DFT results

When the reaction O-H* + HfCl4 → O-HfCl3* + HCl at a full inhibitor layer of pivalic acid (bound by tBuCOOH + OH* → C5H9O2* + H2O; 2.8 per nm²), less one molecule per cell, on amorphous SiO$_2$ surface with an OH density of 4.1 nm⁻² (1.45 nm² cell, gas at 10 Pa) is calculated with transition-state theory on r²SCAN+rVV10 (remark: not checked against measurements; one patch of a glass that a learned potential made; the slab has a lower form; with estimated vibrations), the base-10 logarithm of the product desorption rate constant in s⁻¹ at 250 °C is 11.9 and the decadic logarithm of the reaction probability per incident molecule at 250 °C is 0.0.